Zn on Al's site near the interface of amorphous Al2O3 on amorphous InGa3Zn2O8 (4.8 Å into the amorphous Al2O3 from interface 2, at a site bonded to 5 O) was studied in HISS (remark: one site in one model; shallow levels aren't counted; a stable charge may be missing), where its thermodynamically stable charge state for all Fermi levels in the gap of amorphous InGa3Zn2O8 equals -1 e.
Si on Ga's site near the interface of amorphous HfO2 on amorphous InGa3Zn2O8 (0.6 Å into the amorphous InGa3Zn2O8 from interface 2, at a site bonded to 4 O) was studied in r²SCAN (remark: one site in one model; shallow levels aren't counted), where its thermodynamically stable charge state for all Fermi levels in the gap of amorphous InGa3Zn2O8 equals 1 e.